First-principles data

crystal, symmetry, system, functional, theoretical band gap [eV]
Zr4Ru, "I4/m, no. 87", "(100) slab, 11.7-Å-thick slab", HSEsol, 0.0
Ga4AlN2As3, "R3m, no. 160", -, HSE06, 0.0